DFT results

At the DFT-LDA level, tetragonal RbNaTl₂Si₂ (space group P4mm, no. 99) (remark: doubtful) shows a DOS near EF (about ±0.2 eV) of 0.290 states/eV per atom.

At the PBE0 level, LiHg2BSe4 (space group I-4) (-3% biaxial strain in the (001) plane) shows a cell volume per atom of 22.3 Å³/atom.